First-principles data

DFT-r2SCAN run on Rh self-diffusion along the coincidence interface of Rh(111) with Si-terminated 3C-SiC(111), coincidence-site match of 4:3 surface cells, θ = 30°, SiC strain 0.7%, 0.7% (remark: this method missed its lab check; an idealized interface; may depend on the cell's width) finished: formation energy of the Rh self-interstitial = 3.53 eV